Crystal; System; Theory; Remark; Result
reaction Rh(acac)(cod)* → Rh(acac)* + cod* on Rh(211) precovered with 7.9 O per nm²; 1.78 nm² cell, acac: acetylacetonate, cod: 1,5-cyclooctadiene; harmonic transition-state theory on rev-vdW-DF2; "this method missed its lab check on clean surfaces' barriers; the surface itself rearranges; any barrier to entering the layer is left out; DFT didn't follow the whole path; may be too fast, as any rise to the separated fragments isn't counted"; log10 of the probability of reaction per impinging gas molecule at 300 °C, provided the layer does not block it -3.3
hydroxylated (-111) face of monoclinic-phase HfO2 bearing 2.3 terminal and 2.3 bridging OH groups per square nanometer; Sn atom (bonded to 4 N, and to O of the surface) of intact adsorbed Sn(NMe2)4, coverage 0.76 per nm²; r2SCAN on r2SCAN+rVV10 geometries; at best metastable, as a reacted form is lower; "Bader atomic charge q(Sn) in the electronic ground state 2.19 e; QTAIM charge of Sn in the presence of the core hole, including the hole's charge 2.37 e; change in adsorbate Bader electron population from the ground state to the core-hole state (overestimates electron transfer) 0.21"
α-cristobalite SiO2(101) with 4.9 single silanols per nm²; "band of the bend of CH bonded to two C and Ir (mixed with the rock of CH2 bonded to two C; the 8th highest in wavenumber of 8 such; one mode per cell) at the reacting site after the step O-H* + Ir(EtCp)(cod) → O-Ir(cod)* + EtCpH (cod = 1,5-cyclooctadiene), 1.6 nm² cell"; rev-vdW-DF2; "such values missed their lab check in r2SCAN+rVV10; the product may have lower forms"; harmonic wavenumber 810 cm^-1
TaCl5 adsorbate on a clean AlN(10-10) substrate; coverage 1.08 per nm², reacted: split into TaCl4 (on Al and N) and Cl (on Al), 1 Ta-Cl bond opened; r2SCAN+rVV10; "not checked against measurements; other products may be lower"; adsorption energy with surface reaction, referenced to the gas-phase molecule (exothermic negative) -5.93 eV